First-principles data

## HoPO4 (space group I41/amd)
r2SCAN results
top Γ-point phonon frequency ν_max with the long-range dipole-dipole (LO-TO) correction: 1189 1/cm

## K2SO4 (space group Pnma)
r2SCAN, harmonic results
top Γ-point phonon frequency ν_max with the long-range dipole-dipole (LO-TO) correction: 1189 1/cm

## rhombohedral chromium tribromide
r2SCAN+D4 results
remark: with HSE06's ε∞
top Γ-point phonon frequency ν_max with the long-range dipole-dipole (LO-TO) correction: 313 1/cm

## rutile SnO2 (space group P42/mnm)
r2SCAN+D4 results
top Γ-point phonon frequency ν_max with the long-range dipole-dipole (LO-TO) correction: 771 1/cm

## 2H-tungsten diselenide
r2SCAN results
top Γ-point phonon frequency ν_max with the long-range dipole-dipole (LO-TO) correction: 308 1/cm

## rock-salt lead telluride
PBEsol results
top Γ-point phonon frequency ν_max with the long-range dipole-dipole (LO-TO) correction: 112 1/cm
LO phonon frequency at Γ: 112 1/cm
measured: zone-centre LO phonon 114 cm⁻¹ (unscreened LO frequency)

## tetragonal strontium tungstate
r2SCAN+D4 results
top Γ-point phonon frequency ν_max with the long-range dipole-dipole (LO-TO) correction: 934 1/cm

## Ta2AlC MAX phase (space group P63/mmc)
r2SCAN, harmonic results
remark: the same as without the splitting, since it is a metal in r²SCAN
top Γ-point phonon frequency ν_max with the long-range dipole-dipole (LO-TO) correction: 666 1/cm

## Nb2AlC MAX phase (space group P63/mmc)
revPBE+D3 results
remark: the same as without the splitting, since it is a metal in revPBE+D3
top Γ-point phonon frequency ν_max with the long-range dipole-dipole (LO-TO) correction: 662 1/cm

## rock-salt rubidium fluoride
HSEsol results
top Γ-point phonon frequency ν_max with the long-range dipole-dipole (LO-TO) correction: 274 1/cm
LO phonon frequency at Γ: 274 1/cm
measured: zone-centre LO phonon 286 cm⁻¹ (NaCl structure, 80 K, inelastic neutron scattering)

## zinc-blende boron phosphide (space group F-43m, cubic)
r2SCAN+D4 results
top Γ-point phonon frequency ν_max with the long-range dipole-dipole (LO-TO) correction: 832 1/cm
LO phonon frequency at Γ: 832 1/cm
measured: zone-centre LO phonon 25 THz

## MgFe2O4 (space group Imma)
r2SCAN results
remark: with HSE06's ε∞
top Γ-point phonon frequency ν_max with the long-range dipole-dipole (LO-TO) correction: 744 1/cm

## rutile ruthenium dioxide
PBE0 results
top Γ-point phonon frequency ν_max with the long-range dipole-dipole (LO-TO) correction: 800 1/cm

## spinel zinc chromite
HSEsol results
top Γ-point phonon frequency ν_max with the long-range dipole-dipole (LO-TO) correction: 736 1/cm

## 413 MAX phase AlTi4N3
vdW-DF2 results
remark: the same as without the splitting, since it is a metal in vdW-DF2
top Γ-point phonon frequency ν_max with the long-range dipole-dipole (LO-TO) correction: 557 1/cm

## hexagonal close-packed magnesium
PET-OMat, harmonic, on a structure that the potential relaxed and DFT didn't results
remark: the same as without the splitting, since it has no polar mode
top Γ-point phonon frequency ν_max with the long-range dipole-dipole (LO-TO) correction: 246 1/cm

## zinc-blende boron nitride
r2SCAN results
top Γ-point phonon frequency ν_max with the long-range dipole-dipole (LO-TO) correction: 1302 1/cm
LO phonon frequency at Γ: 1302 1/cm
measured: zone-centre LO phonon 1305 cm⁻¹ (cubic, zinc blende, 298 K, Raman scattering)

## aluminum tungstate (space group Pbcn, orthorhombic)
PBE results
top Γ-point phonon frequency ν_max with the long-range dipole-dipole (LO-TO) correction: 1020 1/cm

## silver tungstate (space group Pnn2, orthorhombic)
RPBE results
top Γ-point phonon frequency ν_max with the long-range dipole-dipole (LO-TO) correction: 861 1/cm

## beryllium (space group P6_3/mmc, hexagonal)
vdW-DF-cx results
remark: the same as without the splitting, since it has no polar mode
top Γ-point phonon frequency ν_max with the long-range dipole-dipole (LO-TO) correction: 691 1/cm

## rock-salt RbI (space group Fm-3m)
BLYP results
top Γ-point phonon frequency ν_max with the long-range dipole-dipole (LO-TO) correction: 88.9 1/cm
LO phonon frequency at Γ: 88.9 1/cm
measured: zone-centre LO phonon 103 cm⁻¹ (infrared reflectivity oscillator fit)

## cubic potassium tantalate
PBE results
top Γ-point phonon frequency ν_max with the long-range dipole-dipole (LO-TO) correction: 759 1/cm

## gadolinium orthoferrite (GdFeO3)
r2SCAN+U results
remark: with HSE06's ε∞
top Γ-point phonon frequency ν_max with the long-range dipole-dipole (LO-TO) correction: 651 1/cm

## calcite-type iron borate (space group R-3c, rhombohedral)
PBE+D3 results
remark: D3 may have made this false
top Γ-point phonon frequency ν_max with the long-range dipole-dipole (LO-TO) correction: 1256 1/cm

## monteponite (cadmium oxide)
optB86b-vdW results
remark: the same as without the splitting, since it is a metal in optB86b-vdW
top Γ-point phonon frequency ν_max with the long-range dipole-dipole (LO-TO) correction: 254 1/cm
measured: zone-centre LO phonon 527 cm⁻¹ (cubic)

## PtSe2 (space group P-3m1)
PBE0 results
remark: it relaxed far from the starting structure
top Γ-point phonon frequency ν_max with the long-range dipole-dipole (LO-TO) correction: 244 1/cm

## hexagonal close-packed zinc
revPBE results
remark: the same as without the splitting, since it has no polar mode
top Γ-point phonon frequency ν_max with the long-range dipole-dipole (LO-TO) correction: 132 1/cm

## ordered chalcopyrite zinc tin phosphide
PBE+D3 results
top Γ-point phonon frequency ν_max with the long-range dipole-dipole (LO-TO) correction: 355 1/cm

## double perovskite barium magnesium tungstate
r2SCANh results
top Γ-point phonon frequency ν_max with the long-range dipole-dipole (LO-TO) correction: 827 1/cm

## delafossite cuprous chromite
B3LYP results
top Γ-point phonon frequency ν_max with the long-range dipole-dipole (LO-TO) correction: 750 1/cm

## AgAuTe4 (space group P2/c)
BEEF-vdW results
remark: the same as without the splitting, since it is a metal in BEEF-vdW
top Γ-point phonon frequency ν_max with the long-range dipole-dipole (LO-TO) correction: 155 1/cm

## rock-salt lead selenide (space group Fm-3m, cubic)
B3LYP results
top Γ-point phonon frequency ν_max with the long-range dipole-dipole (LO-TO) correction: 143 1/cm
LO phonon frequency at Γ: 143 1/cm
measured: zone-centre LO phonon 133 cm⁻¹ (NaCl type, 300 K)